Simulation summary

GGA-PBE predicts that the (211) facet of Pa3Ta [Pm-3m] has a surface energy of 1.63 J/m2.
r²SCAN predicts that the (011) facet of CaIrO3-type NaMgF3 has a surface energy of 0.71 J/m2.
GGA-PBE gives the (010) facet of BaLaPt [Cmcm] a surface energy of 0.23 J/m2.
r2SCAN+rVV10 gives the (211) facet of Hf2Ni [I4/mcm] (spin polarisation off) a surface energy of 2.28 J/m2.
r2SCAN+rVV10 predicts that the (111) facet of CaRh2B2 [Fddd] has a surface energy of 1.67 J/m2.
r²SCAN gives the (13-1) facet of Mo2N3 [C2/m] a surface energy of 2.64 J/m2.
r²SCAN gives the (10-11) surface of La3Mg3Ni2Al [P-62m] (no spin) a surface energy of 0.88 J/m2.
GGA-PBE gives the (110) surface of LaRe2 [Fd-3m] a surface energy of 1.37 J/m2.